Task: estimate the DFT-PBEsol result for In$_{2}$PdMg$_{5}$ (I4/mmm).
Answer: heat of formation -0.21 eV/atom

Task: estimate the hybrid DFT (HSE06) result for GaZn$_{2}$NO$_{2}$ (Cmc2$_{1}$).
Answer: heat of formation -1.22 eV/atom

Task: estimate the PET-OMat-S (machine-learned potential) result for NbAgCs$_{2}$S$_{4}$ (Fddd).
Answer: heat of formation -1.07 eV/atom

Task: estimate the DFT (LDA) result for CuSbTe (Pnma) (remark: doubtful: it includes the strain energy of another functional's geometry).
Answer: heat of formation 0.01 eV/atom